BaLaCoO4 (I4mm); r²SCAN; density of states within about 0.2 eV of the Fermi level 0.330 states/eV per atom; spin polarisation near the Fermi level -47.30 %; largest spin moment on one atom 2.333 μB
NbNiCu2 (Pmmn); r²SCAN; density of states within about 0.2 eV of the Fermi level 0.581 states/eV per atom
NbRh5 (Cmmm), -1.2% equibiaxial strain in (001); LDA (VWN); density of states within about 0.2 eV of the Fermi level 0.819 states/eV per atom
PbGeSi3 (R3m), at the lattice parameters of SnGeSi3; GGA-PBEsol; density of states within about 0.2 eV of the Fermi level 0.128 states/eV per atom
BaSrPt (I4mm), at the lattice parameters of BaSrCu; HSE; density of states within about 0.2 eV of the Fermi level 0.518 states/eV per atom
BaPt2Cd2 (I4/mmm), at 3 GPa; HSE; density of states within about 0.2 eV of the Fermi level 0.325 states/eV per atom
ordered Zr0.5Ti0.5Ir3 (P4/mmm); LDA; density of states within about 0.2 eV of the Fermi level 0.737 states/eV per atom
Ga4NAs3 (Amm2); r²SCAN; density of states within about 0.2 eV of the Fermi level 0.099 states/eV per atom
Ge3C (P3m1); GGA-PBEsol; density of states within about 0.2 eV of the Fermi level 0.297 states/eV per atom
SrLa2 (I4/mmm); HSE; density of states within about 0.2 eV of the Fermi level 0.980 states/eV per atom; mean Fermi velocity 2.913 10⁵ m/s
TiTaCr4 (F-43m), +1% equibiaxial strain in (110); HSE03+SOC; density of states within about 0.2 eV of the Fermi level 0.448 states/eV per atom; energy relative to the unstrained cell 2.804 meV/atom; mean in-plane stress, positive in tension 3.417 GPa
La2PtAl3 (R-3m), under 2 GPa pressure; WC; density of states within about 0.2 eV of the Fermi level 0.544 states/eV per atom
La3Al (Pm-3m); HSE; density of states within about 0.2 eV of the Fermi level 1.040 states/eV per atom; mean Fermi velocity 4.251 10⁵ m/s
LaScPt2Zn (I-4m2); LDA; density of states within about 0.2 eV of the Fermi level 0.729 states/eV per atom
HfAlSi (P-62m); LDA; density of states within about 0.2 eV of the Fermi level 0.622 states/eV per atom
AlB4P4Sb (Imm2); v2-sregTM; density of states within about 0.2 eV of the Fermi level 0.031 states/eV per atom
Pd3TeS3Se2 (Cm), at the lattice parameters of Pt3TeS3Se2; rVV10; density of states within about 0.2 eV of the Fermi level 0.431 states/eV per atom
Ni7Cu (Fm-3m); HSE; density of states within about 0.2 eV of the Fermi level 0.289 states/eV per atom; spin polarisation near the Fermi level -18.38 %; largest spin moment on one atom 1.114 μB
TiTa3 (P4/mmm); WC; density of states within about 0.2 eV of the Fermi level 1.617 states/eV per atom; mean Fermi velocity 4.135 10⁵ m/s
Cu2Ni2AsP (P4mm); LDA; density of states within about 0.2 eV of the Fermi level 0.652 states/eV per atom
D03 Fe3Al; LDA; density of states within about 0.2 eV of the Fermi level 1.267 states/eV per atom; mean Fermi velocity 1.513 10⁵ m/s; spin polarisation near the Fermi level 50.48 %
Mg3AuAl3Si2 (P-62m); r²SCAN; density of states within about 0.2 eV of the Fermi level 0.231 states/eV per atom
MnAu2Ga (Fm-3m), +2.4% [110] uniaxial strain; r²SCAN; density of states within about 0.2 eV of the Fermi level 0.359 states/eV per atom; mean Fermi velocity 9.185 10⁵ m/s; spin polarisation near the Fermi level -21.06 %; largest spin moment on one atom 4.231 μB
Zr2PtAu (P4/mmm); GGA-PBEsol; density of states within about 0.2 eV of the Fermi level 0.991 states/eV per atom; mean Fermi velocity 5.181 10⁵ m/s; elastic constant C11 183.6 GPa; elastic constant C12 105.2 GPa; elastic constant C13 163.9 GPa; elastic constant C33 245.9 GPa